DFT results

compound & symmetry & functional & formation enthalpy [eV per atom] \\
\hline
La$_2$RhAuGa & P2$_1$/m, #11 & r2SCAN meta-GGA & -0.8 \\